DFT results

Ba2ZnAs2(110) (Ibam)/CuGaSe2(101) (I-42d) interface by r2SCAN+rVV10 => work of interfacial separation 0.759 J/m^2, shortest nearest-neighbour distance across the interface 2.31 angstrom, potential step due to the interface dipole -1.80 eV
interface between W(110) and TiAl-terminated Ti3AlN(111) by r2SCAN+rVV10 => work of separation (WoS) 5.81 J/m^2, work of adhesion W_ad (at most 2γ_metal) 5.81 J/m^2, contact angle θ 61.0 °, interface spacing 2.17 angstrom
P63/mmc Ta3AlC2(0001) on I41/amd Sn(110), fit 2 by r2SCAN+rVV10 => work of interfacial separation 3.07 J/m^2, shortest nearest-neighbour distance across the interface 2.85 angstrom, contact potential 0.500 eV
Fm-3m Au(111) on P63/mmc LiNbO2(0001) by r2SCAN+rVV10 (remark: this method failed a lab check: work of separation) => work of interfacial separation 1.15 J/m^2
NbIr3(111) (Pm-3m)/LaMg3(111) (Fm-3m) interface by r2SCAN+rVV10 => work of interfacial separation 3.67 J/m^2, shortest nearest-neighbour distance across the interface 2.63 angstrom, contact potential 1.72 eV
SiS2(010) (Ibam)/SrTiO3(100) (Pm-3m) interface by r2SCAN+rVV10 => work of interfacial separation 0.420 J/m^2, shortest nearest-neighbour distance across the interface 2.82 angstrom, potential step due to the interface dipole -0.940 eV
TiAl3(101) (I4/mmm)/BaS(100) (Fm-3m) interface by r2SCAN+rVV10 (remark: this method failed a lab check: work of separation) => work of interfacial separation 0.898 J/m^2
TiN(100) (Fm-3m)/Be2C(111) (Fm-3m) interface by r2SCAN+rVV10 (remark: this method failed a lab check: work of separation) => work of interfacial separation 0.944 J/m^2
InP(110) (F-43m)/PrSF(001) (P4/nmm) interface by r2SCAN+rVV10 => work of interfacial separation 0.741 J/m^2, shortest nearest-neighbour distance across the interface 2.66 angstrom, potential step due to the interface dipole 0.315 eV
R-3m KPrO2(0001) on Fm-3m Rb2PbCl6(111) by r2SCAN+rVV10 => work of interfacial separation 0.592 J/m^2, shortest nearest-neighbour distance across the interface 3.10 angstrom, potential step due to the interface dipole -4.04 eV
P4/nmm ZrSiS(001) on Pm-3m ScPd3(100) by r2SCAN+rVV10 => work of interfacial separation 1.75 J/m^2, shortest nearest-neighbour distance across the interface 2.40 angstrom, contact potential 0.728 eV
SeO2(100) (P4_2/mbc)/MgGeN2(010) (Pna2_1) interface by r2SCAN+rVV10 => work of interfacial separation 0.665 J/m^2, shortest nearest-neighbour distance across the interface 1.78 angstrom, potential step due to the interface dipole 0.148 eV
CdS(110) (F-43m)/LaSF(101) (P4/nmm) interface, lattice match 4 by r2SCAN+rVV10 => work of interfacial separation 0.629 J/m^2, shortest nearest-neighbour distance across the interface 2.42 angstrom, potential step due to the interface dipole 0.242 eV
Na(110) (Im-3m)/TiPtGe(110) (F-43m) interface by r2SCAN+rVV10 (remark: this method failed a lab check: work of separation) => work of interfacial separation 1.68 J/m^2
C2/m NbSb2(001) on Pmc21 InGaN2(010) [wurtzite (10-10)], fit 2 by r2SCAN+rVV10 (remark: this method failed a lab check: work of separation) => work of interfacial separation 2.31 J/m^2
Co(0001) (P6_3/mmc)/Ge2Sb2Te5(0001) (P-3m1) interface by r2SCAN+rVV10 (remark: this method failed a lab check: work of separation) => work of interfacial separation 1.32 J/m^2